[ωB97M-V/C-PCM//B3LYP-D4] F⁻-mediated splitting of Si(NH₂)₃-N(CH₃)₂ (SiCN model cluster) at its Si–N bond under aqueous conditions, 3 extra explicit H2O, [etchant] = 1 M, associative pathway (remark: this method missed its lab check; the change with temperature is unreliable; ωB97M-V's Si-N barriers are far below those from measured etch rates): log10 k (Eyring, per bond, k in s⁻¹, 80 °C, 1 M etchant) = -0.3